First-principles data

Bi4Ga3Al (space group P-43m) by GGA-PBEsol (remark: doubtful) → electronic DOS in a window of about ±0.2 eV centered on the Fermi energy 0.072 states/eV per atom
Pt7Ir (space group Cmmm), (001)-plane biaxial strain: -1.5% by GGA-PBE → electronic DOS in a window of about ±0.2 eV centered on the Fermi energy 1.590 states/eV per atom
PdZnMg2 (space group Fm-3m) by GGA-PBE → electronic DOS in a window of about ±0.2 eV centered on the Fermi energy 0.306 states/eV per atom, average Fermi velocity 11.12 10⁵ m/s
hexagonal iron selenide (space group P63/mmc), (0001)-plane biaxial strain: +0.75% by GGA-PBE → electronic DOS in a window of about ±0.2 eV centered on the Fermi energy 1.090 states/eV per atom, average Fermi velocity 3.029 10⁵ m/s, spin polarisation of the electronic states near the Fermi level -42.83 %, largest atomic spin magnetic moment 2.337 μB, strain energy Es 0.845 meV per atom, half-trace of the in-plane stress tensor (compression negative) 1.130 GPa
MgCu6Zn (space group P4/mmm), -0.8% biaxial strain in the (110) plane by PBEsol+D3(BJ) → electronic DOS in a window of about ±0.2 eV centered on the Fermi energy 0.287 states/eV per atom
NiS (space group P4/nmm) by r2SCAN+rVV10 → electronic DOS in a window of about ±0.2 eV centered on the Fermi energy 0.988 states/eV per atom, average Fermi velocity 3.573 10⁵ m/s
Zr3BaO6 (space group P4/mmm) by GGA-PBEsol (remark: doubtful: the cells may be in different spin or electronic states, so their differences needn't come from the stated change) → electronic DOS in a window of about ±0.2 eV centered on the Fermi energy 0.532 states/eV per atom
Rh2BaB2 (space group I4/mmm) by MS2 → electronic DOS in a window of about ±0.2 eV centered on the Fermi energy 0.233 states/eV per atom